HgZn4S5 (space group I-4), +0.8% biaxial strain in the (001) plane | PBEsol | static relative permittivity: 11
SnGe3C2 (space group P3m1), -0.8% biaxial strain in the (0001) plane | PET-OMAD-S (machine-learned potential) | lowest zone-center optical phonon frequency (negative if imaginary): 76.64 cm⁻¹
monoclinic silver indium antimonide AgIn4Sb (space group C2/m, #12) | PBEsol | cell length a: 6.018 Å | lattice constant b: 9.463 Å | c-axis length: 5.632 Å | ρ: 7.901 g/cc | mean distance to the closest neighbouring atom: 3.062 Å | angle between the a and c axes of the conventional cell: 115.5 degrees
orthorhombic Hf4Nb4MgIn intermetallic (space group Cmmm, #65) | PBEsol | lowest zone-center optical phonon frequency (negative if imaginary): 75.09 cm⁻¹